Q: What does PBE give for rhombohedral DySmFe17 (R3m) (remark: 4f levels left out)?
A: The calculated gap between filled and empty bands at the mesh's k-points, which can be wider than the band gap (0 if under 0.1 eV) is 0.00 eV.

Q: What does PBE+U give for monoclinic LiCuV2O6 (C2/c)?
A: The calculated gap between filled and empty bands at the mesh's k-points, which can be wider than the band gap (0 if under 0.1 eV) is 0.68 eV.

Task: estimate the PBE result for Nd2Fe12P7 (P-6) (remark: 4f levels left out).
Answer: calculated gap between filled and empty bands at the mesh's k-points, which can be wider than the band gap (0 if under 0.1 eV) 0.00 eV

Q: What does PBE give for triclinic Nd2Mn6Rh6P7 (P-1) (remark: 4f levels left out)?
A: The calculated gap between filled and empty bands at the mesh's k-points, which can be wider than the band gap (0 if under 0.1 eV) is 0.00 eV.

Q: What does PBE give for orthorhombic Cr3NiB2C (Cmcm)?
A: The calculated gap between filled and empty bands at the mesh's k-points, which can be wider than the band gap (0 if under 0.1 eV) is 0.00 eV.

Task: estimate the PBE result for hexagonal BeEr3VS7 (P6_3) (remark: 4f levels left out).
Answer: calculated gap between filled and empty bands at the mesh's k-points, which can be wider than the band gap (0 if under 0.1 eV) 0.00 eV

Task: estimate the PBE result for orthorhombic Dy3Ni7Ge4 (Pnnm) (remark: 4f levels left out).
Answer: calculated gap between filled and empty bands at the mesh's k-points, which can be wider than the band gap (0 if under 0.1 eV) 0.00 eV

Q: What does r2SCAN give for BaCr7O12 (Im-3)?
A: The calculated gap between filled and empty bands at the mesh's k-points, which can be wider than the band gap (0 if under 0.1 eV) is 0.00 eV.

Q: What does PBE+U give for V2SbO6 (P42nm)?
A: The calculated gap between filled and empty bands at the mesh's k-points, which can be wider than the band gap (0 if under 0.1 eV) is 0.89 eV.

Task: estimate the PBE result for hexagonal Er2Mn12P7 (P-6) (remark: 4f levels left out).
Answer: calculated gap between filled and empty bands at the mesh's k-points, which can be wider than the band gap (0 if under 0.1 eV) 0.00 eV

Q: What does r2SCAN give for monoclinic Ca3MnRhO6 (C2/c)?
A: The calculated gap between filled and empty bands at the mesh's k-points, which can be wider than the band gap (0 if under 0.1 eV) is 0.89 eV.

Task: estimate the PBE+U result for cubic YCo3Ni4O12 (Im-3).
Answer: calculated gap between filled and empty bands at the mesh's k-points, which can be wider than the band gap (0 if under 0.1 eV) 0.00 eV

Task: estimate the PBE+U result for Ba4VOs2O12 (R-3m).
Answer: calculated gap between filled and empty bands at the mesh's k-points, which can be wider than the band gap (0 if under 0.1 eV) 0.00 eV

Q: What does PBE+U give for monoclinic Li3Ni2NbO6 (C2/m)?
A: The calculated gap between filled and empty bands at the mesh's k-points, which can be wider than the band gap (0 if under 0.1 eV) is 3.29 eV.

Task: estimate the PBE+U result for monoclinic Tl2VO2F (C2/m).
Answer: calculated gap between filled and empty bands at the mesh's k-points, which can be wider than the band gap (0 if under 0.1 eV) 0.00 eV

Task: estimate the PBE result for hexagonal Dy3NiGaSe7 (P6_3) (remark: 4f levels left out).
Answer: calculated gap between filled and empty bands at the mesh's k-points, which can be wider than the band gap (0 if under 0.1 eV) 0.62 eV